L12 AgPt3, Ti_{Ag}, site fraction 1/8 by DFT-PBEsol => electronic DOS in a window of about ±0.4 eV centered on the Fermi energy 0.850 states/eV per atom
Ge2W [I4/mmm, tetragonal] by optB88-vdW => electronic DOS in a window of about ±0.4 eV centered on the Fermi energy 0.268 states/eV per atom
B2Ta3 [P4/mbm, tetragonal] by DFT-PBEsol => electronic DOS in a window of about ±0.4 eV centered on the Fermi energy 0.278 states/eV per atom
Ag4HfMg5 [P4/mmm, tetragonal], V_{Mg}⁰ (site 2 of 3), supercell size: 40 atoms by DFT-r2SCAN => electronic DOS in a window of about ±0.4 eV centered on the Fermi energy 0.450 states/eV per atom
CoGeTi [Pnma, orthorhombic] by DFT-HSE06 => electronic DOS in a window of about ±0.4 eV centered on the Fermi energy 0.455 states/eV per atom
Ca2In3Pt2Sn [Cm, monoclinic] by DFT (LDA) => electronic DOS in a window of about ±0.4 eV centered on the Fermi energy 0.374 states/eV per atom
β-Ge2Mo by DFT-r2SCAN => electronic DOS in a window of about ±0.4 eV centered on the Fermi energy 0.201 states/eV per atom
Ca2Ge3InIr4 [P-4m2, tetragonal], As_{Ge} (4-fold site), As doping level: 6.67% by DFT-HSE06 => electronic DOS in a window of about ±0.4 eV centered on the Fermi energy 0.303 states/eV per atom